Calculated properties

Task: estimate the DFT (LDA) result for GdSnS (P4/nmm).
Answer: net spin moment 2.34 μB per atom

Task: estimate the DFT (LDA) result for LaCo2In2B (P4/mmm).
Answer: net spin moment 0.23 μB per atom

Task: estimate the DFT (LDA) result for MnPd7 (Fm-3m) (on the lattice of MnFe7).
Answer: net spin moment 0.58 μB per atom

Task: estimate the DFT-PBEsol result for HfCrC (P3m1).
Answer: net spin moment 0.22 μB per atom

Task: estimate the TPSS result for Mg2LiNi (P4/mmm) (on the lattice of Mg2PdNi).
Answer: net spin moment 0.00 μB per atom

Task: estimate the rev-vdW-DF2 result for BaSrLaRuO6 (R3) (+1.5% uniaxial strain along [11-20]) (remark: not the ground state).
Answer: net spin moment 0.30 μB per atom

Q: What does M11 give for Mg2MnHgTe4 (P3m1) (remark: not the ground state)?
A: The net spin moment is 0.62 μB per atom.

Q: What does DFT (r2SCAN) give for NbAlCo4 (F-43m)?
A: The net spin moment is 0.98 μB per atom.